According to DD-PBE0 on HSE06 geometries, the N<sub>O</sub>-F<sub>O</sub> complex in theta-Al<sub>2</sub>O<sub>3</sub> (charge +1, spin 1/2, on the O site with 3 Al at a mean 1.83 Å and the O site with 3 Al at a mean 1.79 Å, about C1 symmetry, nucleus: Al with 3 O at 1.75 to 1.79 Å and 1 N at 1.83 Å, 1.83 Å from the atom with the most spin) (remark: the isotropic part lacks core polarization) has an isotropic ²⁷Al hyperfine coupling a of -34.3 MHz and an axial ²⁷Al hyperfine coupling b (A∥ = a + 2b) of -0.78 MHz.
According to DD-PBE0 on HSE06 geometries, a Mo<sub>Al</sub> center in AlN (charge -1, spin 2, about C1 symmetry, nucleus: Al with 4 N at 1.86 to 1.91 Å, 3.17 Å from the atom with the most spin) (remark: the isotropic part lacks core polarization) has an isotropic ²⁷Al hyperfine coupling a of 6.63 MHz and an axial ²⁷Al hyperfine coupling b (A∥ = a + 2b) of 0.51 MHz.